DFT results

iron cobalt phosphide FeCoP₄ in No. 10, neutral Co vacancy (VCo), 24-atom cell by PBEsol -> average DOS within approximately ±0.4 eV of the Fermi level 0.384 states/eV per atom, total magnetic moment per cell 0.000 μ_B, highest spin magnetic moment among all atomic sites 0.000 μ_B
zirconium gallium carbide Zr₅Ga₂C₃ in No. 12, Hf incorporated on the Zr sublattice (HfZr) (site 1 of 3), 1 in 15 by PBEsol (remark: doubtful: it relaxed to a cell whose proportions differ from the given one's by over 8%) -> average DOS within approximately ±0.4 eV of the Fermi level 0.343 states/eV per atom
Cd4ZnS4Te in R3m by Stillinger-Weber (force field) -> minimum optical phonon frequency ω_min at the Γ point (imaginary modes negative) 44.60 1/cm
magnesium indium aluminum selenide MgInAlSe₄ in No. 82, Ge incorporated on the Al sublattice (GeAl), 1 in 8 by PBEsol (remark: doubtful: the moment doesn't fit the electron count, so bands are partly filled on this k-mesh) -> computed largest energy gap near the Fermi level 1.403 eV, computed energy separation between the highest filled and lowest empty states 0.000 eV